DFT results

| crystal | symmetry | case | functional | remark | result |
|---|---|---|---|---|---|
| zinc-blende indium phosphide | F-43m, no. 216 | substitutional Re impurity at the In site, spin state with total moment 1 μB for defect charge +1 and 0 μB for defect charge 0 | HSE06 | such values missed their lab check | Franck–Condon relaxation energy in charge state +1 after a vertical transition from charge state 0 0.10 eV; Huang–Rhys factor in charge state +1, starting from the geometry of charge state 0 4.7; effective phonon energy ħΩ in charge state +1, along the +1/0 configuration coordinate 18 meV; Franck–Condon relaxation energy in charge state 0 after a vertical transition from charge state +1 0.10 eV; Huang–Rhys factor in charge state 0, starting from the geometry of charge state +1 4.6; effective phonon energy ħΩ in charge state 0, along the +1/0 configuration coordinate 18 meV |
| abstraction IrCl(CO)3(g) + SiCl3(g) → Ir(CO)3(g) + SiCl4(g) | - | - | transition-state theory with Eckart tunneling on r2SCAN-D4//ωB97X-D3(BJ) | not checked against measurements; overstated, as the saddle lies below the reactants; strong spin-orbit coupling is left out | log₁₀[k_∞(100 °C)/(cm³ molec⁻¹ s⁻¹)] -9.7; log₁₀[k_∞(200 °C)/(cm³ molec⁻¹ s⁻¹)] -10.3; log₁₀[k_∞(300 °C)/(cm³ molec⁻¹ s⁻¹)] -11.2; log₁₀[k_∞(400 °C)/(cm³ molec⁻¹ s⁻¹)] -11.9 |
| elementary step SiHCl3(ads) → SiCl3(ads) + H(ads) on PF3-precovered (2.9 nm⁻²) δ-Ni2Si(100) with Ni termination, indexed in the b < a < c setting | - | surface cell area 1.05 nm² | harmonic transition-state theory on RPBE//rev-vdW-DF2 | the layer rearranges into a higher form than its reference, and a lower one may exist; an adsorbed state may be short-lived; it may split as it lands; the reactant is unbound in this method, so this means little | log10 of the forward rate constant in s⁻¹ at 200 °C 12.9; log10 of the forward rate constant in s⁻¹ at 300 °C 13.0; log10 of the forward rate constant in s⁻¹ at 400 °C 13.0 |
| cubic ScAl | Pm-3m, no. 221 | Ru diffusing by the vacancy mechanism, Al-site substitutional–vacancy pair, vacancy also on the Al site | optB86b-vdW on r2SCAN geometries | not checked against measurements | vacancy–solute binding energy, positive for attraction 0.12 eV |
| reaction Rh(C2H4)2(acac)* → Rh(C2H4)(acac)* + C2H4* on Rh(211) precovered with 11.2 H per nm² | - | 1.78 nm² cell, acac: acetylacetonate | r2SCAN+rVV10//rev-vdW-DF2 | the same calculation in rev-vdW-DF2 missed its lab check on clean surfaces' barriers; DFT didn't follow the whole path; the slab's lower magnetic state isn't used | E_a from the adsorbed reactant 0.22 eV; apparent activation energy relative to the gas-phase reactant -2.47 eV |
| bare monoclinic HfO2(-111) | - | ligand transfer O* + WOF4 → O-WOF3* + F*, which hands F to a top Hf atom (originally bonded to 6 O), 1.31 nm² cell | r2SCAN+rVV10 | the saddle covers only part of the step; the saddle may be that of another motion | ΔZPE of activation from the adsorbed state 0.01 eV; ZPE correction to E_TS (referenced to separated reactants) 0.04 eV |
| amorphous 1:3:2 indium-gallium-zinc oxide | - | O atom (bonded to 1 In and 2 Ga; 3.92 Å from the defect) (the higher in coupling of 2 such) at interstitial H (charge +1; as a hydroxyl; nearest metals Ga at 2.4 Å, Ga at 2.5 Å, Ga at 2.5 Å, Zn at 2.6 Å and In at 3.1 Å) | r²SCAN | such values missed their lab check; a learned potential made the glass | ¹⁷O quadrupole coupling C_Q (eQV_zz/h) 6.01 MHz; electric field gradient asymmetry parameter 0.18 |
| anatase (titanium dioxide) | - | substitutional N impurity at the O site, net spin moment: 1 μB for charge +6, 0 μB for charge +5, metastable defect configuration for charge +5 | HSE06 | it has rearranged away from the named sites; one charge is never the lowest (negative U); an unsure charge correction; from an extrapolated curve; such barriers missed their lab check, and real ones can be far lower | classical thermal barrier for electron capture from the 1D configuration-coordinate model, starting charge state +6 0.00 eV |
| reaction Ni(tmeda)* → Ni* + tmeda* on Al-terminated Ni2Al3(10-11) | - | tmeda: tetramethylethylenediamine | optB88-vdW//rev-vdW-DF2 | this method puts whole depositions too far uphill | reaction energy with each species adsorbed separately 0.19 eV |
| Si dangling bond (backed by three O) with added H near the interface of SiO2 on Si0.5Ge0.5(001) strained to Si | - | 3.2 Å from interface 2 on the amorphous SiO2 side | HSE06 | one site in one model; shallow levels aren't counted; a lower structure may be missing | stable charge state across the Si0.5Ge0.5 band gap 0.00 e |
| hydroxylated α-Al2O3 substrate, (0001) face, bridging OH site density 15.3 nm⁻² | - | reaction O-H* + FeCp2 → O-Fe(C5H5)* + CpH (first ligand exchange), 1.37 nm² surface cell | ωB97M-V//r2SCAN+rVV10 | not checked against measurements; its electronic state is in doubt | reaction energy after desorption of the gaseous product, relative to the separated reactants 1.25 eV; energy of reaction from isolated reactants to isolated products, at the best site identified 0.98 eV; energy change from separated reactants to products still adsorbed on the surface 0.84 eV; desorption energy of the gaseous product 0.41 eV |
| wurtzite aluminum nitride | - | Si-Ti pair (Si_Al–Ti_Al), charge +1, spin 1/2, about C1 symmetry, nucleus: Ti with 4 N at 1.95 to 2.06 Å, part of the defect and with the most spin | DD-PBE0 on HSE06 geometries | transition-metal guests' couplings missed their lab check; much of the isotropic part may be the PAW potential's error; the orbital term is left out, and may be large | isotropic HFCC of titanium-47 35.3 MHz |